{"formula": "A15 Ti3Sb", "xc": "r2SCAN", "permittivity at 633 nm (ε1)": -3.6, "permittivity at 633 nm (ε2)": 24}
{"formula": "Ni4Sc3B4C3", "sg": "I4/mmm", "xc": "r2SCAN", "permittivity at 633 nm (ε1)": 3.9, "permittivity at 633 nm (ε2)": 19}
{"formula": "AuSn", "sg": "Pnma", "xc": "r2SCAN", "permittivity at 633 nm (ε1)": -22, "permittivity at 633 nm (ε2)": 27}
{"formula": "Y4Cu2AgAl", "sg": "R-3m", "xc": "r2SCAN", "permittivity at 633 nm (ε1)": -0.71, "permittivity at 633 nm (ε2)": 13}